r²SCAN predicts that Ag37Pb2(0001) surface in P-3 (slab: large) has a r2SCAN-calculated sulfur adsorption energy ΔE_S of 0.12 eV. r²SCAN predicts that Zn9In(CN2)10(1-10) surface in P1 (remark: may be polar) has a specific surface energy of 0.41 J/m^2. r2SCAN+rVV10 predicts that In6AlAs7 in R3 has a mean atomic volume of 27.2 Å^3/atom. r²SCAN gives L10 PdZn(110) surface in P4/mmm an electron work function of 4.40 eV. HSE06 predicts that InGa2AlAs4 in I-42m has a computed direct band gap of 1.41 eV and a computed electronic band gap Eg with SOC included of 1.29 eV. r2SCAN+rVV10 gives KNbTe2 in P-6m2 an incompressibility of 49 GPa. HSE06 gives CaPo in P63/mmc an E_form of -1.46 eV/atom. r2SCAN+rVV10 gives Pb7SnTe8 in Fm-3m a magnetization M of 0.00 Bohr magnetons per atom. r2SCANh gives Sr2YTaO6 in Fm-3m an E_form of -3.42 eV/atom. r²SCAN predicts that LiRu7 in P-3m1 has a density ρ of 10.77 g cm⁻³, a ΔE vs. competing phases of 40 meV per atom, a cohesive energy of the solid of 5.67 eV/atom and a D(EF) of 0.77 per eV per atom. r²SCAN gives Ho5Tm3Ir2In2 in F-43m an incompressibility of 73 GPa. r²SCAN predicts that Zn8Ga4TaSb3N16(120) surface in P1 has a specific surface energy of 1.32 J/m^2.